MACE-MPA-0 (machine-learned potential) predicts that Y2CoGa8 (space group P4/mmm) (+2.4% biaxial strain in the (110) plane, other dimensions held) has an energy relative to the unstrained structure of 11.02 meV per atom and an average in-plane stress (tensile positive) of 3.779 GPa. PBE predicts that Mg₃PbS₄ (space group #160) (at a pressure of 4 GPa) has a cell volume per atom of 24 Å³/atom.